Task: estimate the r²SCAN result for ordered ZnSe0.125Te0.875 [Pmm2].
Answer: hole effective mass (harmonic mean over directions) 0.271 m0

Task: estimate the TASK result for wurtzite MgSe [P63mc].
Answer: hole effective mass (harmonic mean over directions) 0.723 m0